{"compound": "Zr₃Ni₄Si₄", "space_group": "#71", "method": "DFT (r2SCAN)", "lattice constant a [Å]": 3.856, "lattice constant b [Å]": 6.367, "lattice constant c [Å]": 12.68}
{"compound": "VInF₃", "space_group": "#221", "method": "DFT (r2SCAN)", "lattice constant a [Å]": 4.175}